Computed values

Compound	Space group	Theory	Result
Rb₂TcCl₆	Fm3̄m	r2SCAN+rVV10 shifted to the HSE06 gap	threshold energy for direct absorption of 10 per micrometer 3.54 eV; linear absorption coefficient (direct transitions, 589 nm) 0.00 per μm; theoretical maximum power conversion efficiency of a 0.5 μm thick solar cell from direct absorption 0.9 %
Ca₆CrN₅	P6₃/mcm	r2SCAN	ab-plane effective electron mass 41 mₑ; m_e* along c 1.6 mₑ
GdYBr₃	C2/m	r2SCAN+rVV10	E_hull 25 meV atom⁻¹; E_coh per atom 4.36 eV per atom; density ρ 5.39 g/cc
Pd₆SnTe₂	I4mm	HSE06	calculated bandgap 0.00 eV
Ni3Sn-type Mg₃Cd	-	r2SCAN	Bader volume averaged over Mg sites 10.0 Å³; Bader volume averaged over Cd sites 55.3 Å³
MnSbTe	P21/c	r2SCAN	mean Mn spin magnetic moment including the spin polarization it induces 3.99 μB
MnPd₆In	P4/mmm	r2SCAN	ΔH_f -0.41 eV per atom
La6RuSe5	C2/m	r2SCAN+rVV10	site-projected magnetic moment of Ru -0.10 μB
La2Ir4CuGa3	P-4m2	r2SCAN	principal component of the electric field gradient at the lanthanum site 0.95 ×10²¹ V/m²; (V_xx − V_yy)/V_zz at the La site 0.77; magnitude of C_Q(La) 4.75 MHz; highest La NQR frequency 0.953 MHz; principal component of the electric field gradient at the copper site -1.84 ×10²¹ V/m²; (V_xx − V_yy)/V_zz at the Cu site 0.00
Rb3MgH5	I4/mcm	r2SCAN shifted to the HSE06 gap	ordinary-ray index of refraction at a wavelength of 589 nm 1.66; index of refraction for c-polarized light (589 nm) 1.67
WPt₉Ga₂	P4/mmm	r2SCAN	calculated band gap with SOC 0.00 eV
Sr₃Zn₃Ga₈	C2/m	r2SCAN	ΔH_f -0.36 eV per atom
LiSrRhF6	P312	r2SCAN	ab-plane effective electron mass 12 mₑ; m_e* along c 7.7 mₑ
CsTl2AgBr4	Cmcm	r2SCAN+rVV10	ΔH_f -1.07 eV per atom
wurtzite-derived MnGeN₂	-	r2SCAN	m_e* along c 0.30 mₑ; electron effective mass along b 0.32 mₑ; electron effective mass along the a axis 0.35 mₑ
Gd₃MgPdCd₂Ga₂	Amm2	r2SCAN	per-atom electron population of the occupied Gd(5d) states 2.2; gadolinium 5d band centre (filled states only, Fermi level at zero) -1.80 eV; per-atom electron population of the occupied Gd(4f) states 7.0; gadolinium 4f band centre (filled states only, Fermi level at zero) -5.38 eV; per-atom electron population of the occupied Pd(4d) states 9.5; palladium 4d band centre (filled states only, Fermi level at zero) -3.10 eV